| Compound | Symmetry | Method | Result |
|---|---|---|---|
| NiRhSi | P4/nmm | r²SCAN | absorptive part of the interband relative permittivity at 3 eV 14; absorptive part of the interband relative permittivity at 5 eV 8.1 |
| Mg4HgS5 | R3m | r²SCAN | average electron effective mass 0.30 m_0 |
| La3AsTe2 | P-3m1 | r2SCAN+rVV10 | formation energy per atom -1.88 eV per atom |
| C16H12F16I2N2 | P-1 | r2SCAN+rVV10 | formation energy per atom -0.76 eV per atom |
| LuPtGa | Pnma | r²SCAN | reflectance at 450 nm 40 %; reflectance at 550 nm 45 %; reflectance at 633 nm 49 %; reflectance at 650 nm 50 % |
| Rb3VTe2S2 | Fmm2 | r2SCAN+rVV10 | average volume per atom 36.3 A^3/atom |
| phenanthrene (C14H10) | - | r2SCAN+rVV10 | average Bader volume of C 11.1 Å^3; average Bader volume of H 6.6 Å^3 |
| CsTl(SH)2 | I4/m | r2SCAN+rVV10 | occupied H 1s band centre relative to the VBM -4.40 eV; S 3p electron count per atom (filled states) 4.8; occupied S 3p band centre relative to the VBM -1.66 eV |
| Hf4ZrPd | P4/mmm | r²SCAN | ħω_p (intraband, unscreened) 3.57 eV; minimum principal-axis bare plasma energy ħω_p,min 2.62 eV; position of the lowest plasmon resonance 16.41 eV; plasmonic FOM (−Re ε/Im ε) at 633 nm 0.22; solar energy absorption of an opaque layer 38 %; fraction of daylight transmitted by a 10-nm-thick film 26 % |
| Sr2MgGe2O7 | P-421m | r2SCAN with spin–orbit coupling | magnitude of the valence-band spin splitting 0.00 meV; spin-orbit-induced spin splitting in the conduction band 0.00 meV |
| HfFeGe | Pnma | r²SCAN | resistivity × MFP, worst axis 50.3 ×10⁻¹⁶ Ω m²; current spin polarization -9 % |
| RbMnNpS4 | P2_1/m | r2SCAN+rVV10 | DOS at the Fermi level (SOC included) 0.13 per eV per atom |
| Mg2FeCo3 | R-3m | r²SCAN | average volume per atom 13.6 A^3/atom |
| ScSnTe | P4/nmm | r2SCAN+rVV10 | ω_p 4.76 eV; rms band velocity at the Fermi level 6.61 ×10⁵ m/s; product of resistivity and mean free path 16.4 ×10⁻¹⁶ Ω m²; minimum plasma frequency 2.43 eV; plasma frequency along the direction where it is highest 5.57 eV; ρλ along the most favorable axis 12.7 ×10⁻¹⁶ Ω m² |
| Sr2MgAg7 | P-4m2 | r²SCAN | partial DOS of Sr 4d states at E_F per eV and Sr atom 0.68; partial DOS of Ag 4d states at E_F per eV and Ag atom 0.044 |
| Na2Cd(SO4)2 (sodium cadmium sulfate) | C2/c | r²SCAN | principal component of the electric field gradient at the sulfur site 0.45 ×10²¹ V/m²; η_Q(S) 0.96; S quadrupolar coupling magnitude 0.750 MHz; highest NQR transition frequency for S 0.429 MHz |